With r2SCAN, we obtain for Nb2FeCoIr2Zn2 in P-4m2 an E_f of -0.34 eV per atom. With r2SCAN, we obtain for In8Sn3 in C2/m an E_f of 0.06 eV per atom. With r2SCAN, we obtain for PaMg5N5 in C2/m, #12 an E_f of -1.13 eV per atom. Calculations on Co4MnY in F-43m, #216 with r2SCAN yield an E_f of -0.12 eV per atom. Calculations on FeNaKO3 in C2/c, #15 with r2SCAN+U yield an E_f of -1.65 eV per atom. Calculations on Ag6Ca2Sr in P6/mmm, #191 with r2SCAN yield an E_f of -0.25 eV per atom. With r2SCAN, we obtain for SnCoAs in P21/c, #14 an E_f of -0.07 eV per atom. With r2SCAN, we obtain for Gd3LiSiS7 in P63, #173 an E_f of -1.90 eV per atom. Calculations on PtHo in Pnma, #62 with r2SCAN yield an E_f of -1.43 eV per atom. Measurements on PtHo (Pnma) find a formation enthalpy of -243.5 kJ/mol, or -1.262 eV/atom (298 K, high temperature calorimetry). With r2SCAN, we obtain for Pu3CaK2O12 in C2/m, #12 an E_f of -2.57 eV per atom. With r2SCAN+rVV10, we obtain for Ta2KCl11 in P-1, #2 an E_f of -1.77 eV per atom. With r2SCAN, we obtain for ZnPd5V in P4/mmm, #123 an E_f of -0.28 eV per atom. Calculations on CuRb4Ge2O7 in P-1, #2 with r2SCAN+U yield an E_f of -1.79 eV per atom. Calculations on Au2Cl3 in Fdd2, #43 with r2SCAN+rVV10 yield an E_f of -0.29 eV per atom. With r2SCAN+rVV10, we obtain for MgCaBaTe3 in Cmcm, #63 an E_f of -1.67 eV per atom. With r2SCAN, we obtain for Nb2Ti3Ge3 in P63/mcm, #193 an E_f of -0.64 eV per atom. With r2SCAN, we obtain for VCrRu in P4/nmm an E_f of -0.12 eV per atom. Calculations on PaCs5Se5 in C2, #5 with r2SCAN+rVV10 yield an E_f of -1.47 eV per atom. With r2SCAN, we obtain for IrCaSr2O6 in I4/m, #87 an E_f of -2.35 eV per atom. Calculations on Ru5Mg2P3 in Cmc21, #36 with r2SCAN yield an E_f of -0.53 eV per atom. Calculations on InSn4Bi in C2/m with r2SCAN yield an E_f of 0.17 eV per atom. With r2SCAN, we obtain for Ag3PdCa4 in P4/mmm, #123 an E_f of -0.38 eV per atom. With r2SCAN, we obtain for Sr2CdZnO2Se2 in P3m1 an E_f of -1.93 eV per atom. Calculations on Mn2CuTlCl6 in C2/c, #15 with r2SCAN+U+rVV10 yield an E_f of -1.24 eV per atom. With r2SCAN, we obtain for CuHf2Si in P21/m, #11 an E_f of -0.56 eV per atom. Calculations on La5PtAu2 in Pbam with r2SCAN yield an E_f of -0.77 eV per atom. Calculations on TiV6W5 in Immm with r2SCAN yield an E_f of -0.05 eV per atom. Calculations on CoVHf in Imma, #74 with r2SCAN yield an E_f of -0.21 eV per atom. With r2SCAN+rVV10, we obtain for CsGaPu2Cl8 in P2/m an E_f of -2.14 eV per atom. With r2SCAN, we obtain for Al2MgSi6O16 in P1, #1 an E_f of -3.03 eV per atom. Calculations on Na6Si2S7 in C2/c with r2SCAN yield an E_f of -1.25 eV per atom. With r2SCAN, we obtain for SnZn2Mg2 in Cmmm, #65 an E_f of -0.07 eV per atom.